Computed values

Within DFT (r2SCAN), V_O near the a-Al2O3/a-SiO2 interface (2.1 Å into the amorphous Al2O3 from interface 2, at a site bonded to 3 Al) (remark: one site in one model; the glass itself may hold the carrier; the same calculation in HSE06 missed its lab check) is found to have a 0/-2 trap level above the valence band edge of amorphous Al2O3 of 4.29 eV.